Formula & Symmetry & System & Method & Result \\
\hline
In2GeSe2 & R3m & - & r²SCAN+rVV10 & calculated Eg^dir 0.56 eV \\
AlMn2Sc & I4/mmm & - & r2SCAN & largest local moment 3.67 Bohr magnetons; μ_0M_s 0.00 T; magnitude of the spin polarisation of the Fermi-level density of states 0.00 %; energy gain of the FM state over the most stable alternative spin configuration -96 meV per magnetic atom \\
LaSc2Ge3 & Cm & - & r2SCAN & net magnetization 0.00 Bohr magnetons per atom \\
MnFe2O4 & P3m1 & - & r²SCAN+U+rVV10 & shear modulus μ 41 GPa; Young's modulus (Y) 108 GPa \\
TiAsO3 & C2/c & - & r²SCAN+U+rVV10 & volumetric mass density 4.50 g/cm³; energy relative to the most stable decomposition products 201 meV/atom \\
VO & Cmcm & - & r²SCAN+U & bulk modulus K 183 GPa \\
Co2GeS4 & Pmn21 & - & r2SCAN & bulk modulus K 41 GPa \\
HfCuKS3 & Cmcm & (130) surface & r2SCAN & surface energy 0.43 J/m² \\
Mo2ZrN4 & Pbcm & - & r2SCAN & ΔEf -1.14 eV per atom \\
AuAs3 & I-42d & - & r²SCAN+rVV10 & V/N 24.0 Å^3/atom \\
ZnMoO3 & R-3c & - & r²SCAN+U & shear modulus μ 74 GPa; Young's modulus (Y) 199 GPa \\
Ca2Ag2O3 & Cmme & no spin & r2SCAN & volumetric mass density 4.95 g/cm³; atomisation energy per atom 4.44 eV per atom \\
Ir2CoMn & P4/mmm & - & r2SCAN & volumetric mass density 15.72 g/cm³; energy relative to the most stable decomposition products 62 meV/atom; atomisation energy per atom 5.73 eV per atom; density of states at the Fermi energy 0.65 per eV per atom \\
MnRh2O5H & P-6m2 & - & r²SCAN+rVV10 & volumetric mass density 6.47 g/cm³; atomisation energy per atom 4.81 eV per atom \\
MoHgSe2 & R3m & - & derived from AFQMC on cohesion (with the RPA's size correction) & correlation contribution to E_coh 3.41 eV per atom \\
AgNOF4 & P21/m & - & r2SCAN & ΔEf -0.91 eV per atom \\